Computed values

* Au3 Pd7 Zn2 in Fmmm, orthorhombic: vdW-DF3-opt1 density of states within about 0.4 eV of the Fermi level 0.749 states/eV per atom
* Mg2 Ni1 Y1, (001)-oriented film, about 12 Å thick (on the ordered crystal's own axes): v2-sregTM work function 3.30 eV
* CdHg4Se2Te3 in F222, Bi substituting for Te (next to 4 Hg), 1 in 9: PET-OMat-S (machine-learned potential) substitution energy 1.05 eV
* Hf3 Mo2 N6 Nb1 in R3, rhombohedral, point defect V_N^{0} (site 1 of 2), 48-atom cell: DFT (PBEsol) density of states within about 0.4 eV of the Fermi level 0.314 states/eV per atom
* scheelite-type BaWO4 in I41/a, Mn substituting for W, 1 in 4: r2SCAN+rVV10 substitution energy 4.23 eV
* Cu5 Sn1 in F-43m, cubic: DFT (r2SCAN) density of states within about 0.4 eV of the Fermi level 0.375 states/eV per atom
* At1 Hf1 N1 in Pmmn, orthorhombic, free-standing 2D crystal, 1 layer: r2SCAN+D3(BJ) ionization energy 5.32 eV
* BiTaO4 in Pnc2, neutral Ta vacancy, 24-atom cell, from the pure elements: SCAN (remark: doubtful: it includes the strain energy of another functional's geometry) defect formation energy 15.49 eV
* Al3 Co3 Ga1 in R-3m, rhombohedral, point defect In_Ga, 1 in 4: EV93 density of states within about 0.4 eV of the Fermi level 0.496 states/eV per atom, spin polarisation near the Fermi level 14.37 %, net spin moment of the cell 3.308 μB, largest spin moment on one atom 0.372 μB
* Co1 Pt3(11-20) slab in R-3m, rhombohedral, 5.4 Å film: DFT (PBEsol) work function 5.28 eV
* ScPd9Ag2 in P4/mmm, neutral Ag-on-Pd antisite (site 1 of 4), 24-atom cell, from the pure elements: PET-OMat-S (machine-learned potential) defect formation energy 0.47 eV
* Ba1 Cu1 Zn2 in R-3m, rhombohedral: DFT (PBEsol) (remark: without LO-TO splitting) top optical phonon 200 cm-1